Calculated properties

| Compound | Space group | Theory | Result |
|---|---|---|---|
| CuGaF6 | C2/m | r2SCAN+rVV10 | nearest neighbours (Cu–F) 1.87 Å; nearest neighbours (Ga–F) 1.88 Å |
| AgFe2Mo3O12 | P-1 | r2SCAN+U | nearest neighbours (Mo–O) 1.73 Å; nearest neighbours (Fe–O) 1.97 Å; nearest neighbours (Ag–O) 2.25 Å |
| Bi2Ge3Te6 | R3m | r2SCAN+rVV10 | nearest neighbours (Ge–Te) 2.81 Å; nearest neighbours (Bi–Te) 3.04 Å |
| TlH2SI | Pmma | r2SCAN+rVV10 | nearest neighbours (H–S) 1.36 Å; nearest neighbours (H–I) 2.75 Å; nearest neighbours (Tl–S) 3.34 Å |
| La3P2 | P-3m1 | r2SCAN+rVV10 | nearest neighbours (La–P) 2.91 Å |
| rhombohedral BaTiO3 | - | DFT-r2SCAN | nearest neighbours (Ti–O) 1.87 Å; nearest neighbours (Ba–O) 2.78 Å |
| double perovskite Sr2YTaO6 | - | DFT-r2SCAN | nearest neighbours (Ta–O) 1.99 Å; nearest neighbours (Y–O) 2.24 Å; nearest neighbours (Sr–O) 2.51 Å |
| In2UI4Cl2 | C2/m | r2SCAN+rVV10 | nearest neighbours (U–Cl) 2.54 Å; nearest neighbours (U–I) 3.04 Å; nearest neighbours (In–I) 3.43 Å |
| NiAlTe | R3m | r2SCAN+rVV10 | nearest neighbours (Ni–Al) 2.40 Å; nearest neighbours (Ni–Te) 2.56 Å |
| y-Y2Si2O7 | - | DFT-r2SCAN | nearest neighbours (Si–O) 1.61 Å; nearest neighbours (Y–O) 2.21 Å |
| Y2P | P-3m1 | r2SCAN+rVV10 | nearest neighbours (Y–P) 2.76 Å |
| Ba4Mo3O10 | C2/m | r2SCAN+U | nearest neighbours (Mo–O) 2.00 Å; nearest neighbours (Ba–O) 2.67 Å |
| chalcopyrite AgGaSe2 | I-42d | DFT-r2SCAN | nearest neighbours (Ga–Se) 2.42 Å; nearest neighbours (Ag–Se) 2.65 Å |
| LiEr3Hg2 | Cmmm | DFT-r2SCAN | nearest neighbours (Er–Hg) 3.03 Å; nearest neighbours (Li–Er) 3.13 Å |
| Ca7NbSi2N9 | P21/m | DFT-r2SCAN | nearest neighbours (Si–N) 1.72 Å; nearest neighbours (Nb–N) 1.89 Å; nearest neighbours (Ca–N) 2.34 Å |
| RaRe2O8 | P-3m1 | r2SCAN+rVV10 | nearest neighbours (Re–O) 1.72 Å; nearest neighbours (Ra–O) 2.74 Å |
| ordered AgIn0.5Al0.5Se2 | I-4 | r2SCAN+rVV10 | nearest neighbours (Al–Se) 2.39 Å; nearest neighbours (In–Se) 2.59 Å; nearest neighbours (Ag–Se) 2.63 Å |
| GdBr2F | P63/mmc | r2SCAN+rVV10 | nearest neighbours (Gd–F) 2.32 Å; nearest neighbours (Gd–Br) 3.02 Å |
| C7H7N2NdO8 | P-1 | r2SCAN+rVV10 | nearest neighbours (O–H) 0.98 Å; nearest neighbours (C–H) 1.08 Å; nearest neighbours (C–O) 1.24 Å; nearest neighbours (C–N) 1.33 Å; nearest neighbours (Nd–O) 2.45 Å |
| Ta3VO8 | Cm | DFT-r2SCAN | nearest neighbours (Ta–O) 1.79 Å; nearest neighbours (V–O) 1.95 Å |
| ordered In0.25Ga1.75O3 | P-1 | DFT-r2SCAN | nearest neighbours (Ga–O) 1.83 Å; nearest neighbours (In–O) 2.10 Å |
| magnetoplumbite-type CaAl12O19 | - | DFT-r2SCAN | nearest neighbours (Al–O) 1.75 Å; nearest neighbours (Ca–O) 2.70 Å |
| Ba2RuIrSi2 | P-4m2 | r2SCAN+rVV10 | nearest neighbours (Ir–Si) 2.37 Å; nearest neighbours (Ru–Si) 2.37 Å; nearest neighbours (Ba–Si) 3.39 Å |
| Ti2TeSe3 | Pm | r2SCAN+rVV10 | nearest neighbours (Ti–Se) 2.53 Å; nearest neighbours (Ti–Te) 2.78 Å |
| Tl2AuAsBr6 | P1 | r2SCAN+rVV10 | nearest neighbours (Au–Br) 2.42 Å; nearest neighbours (As–Br) 2.46 Å; nearest neighbours (Tl–Au) 3.12 Å |
| Gd2SnI2 | P-3m1 | r2SCAN+rVV10 | nearest neighbours (Gd–Sn) 3.07 Å; nearest neighbours (Gd–I) 3.19 Å |
| Ba2BiInO6 | Fm-3m | DFT-r2SCAN | nearest neighbours (Bi–O) 2.09 Å; nearest neighbours (In–O) 2.14 Å; nearest neighbours (Ba–O) 2.99 Å |
| Si2SeS3 | Cm | r2SCAN+rVV10 | nearest neighbours (Si–S) 2.14 Å; nearest neighbours (Si–Se) 2.27 Å |
| RuAl6 | Cmcm | DFT-r2SCAN | nearest neighbours (Ru–Al) 2.50 Å |
| AgTa2S4 | P-3m1 | r2SCAN+rVV10 | nearest neighbours (Ta–S) 2.45 Å; nearest neighbours (Ag–S) 2.77 Å |
| černýite (Cu2CdSnS4) | - | DFT-r2SCAN | nearest neighbours (Cu–S) 2.31 Å; nearest neighbours (Sn–S) 2.44 Å; nearest neighbours (Cd–S) 2.54 Å |
| SrGa2Ge2O8 | P21/c | DFT-r2SCAN | nearest neighbours (Ge–O) 1.74 Å; nearest neighbours (Ga–O) 1.81 Å; nearest neighbours (Sr–O) 2.58 Å |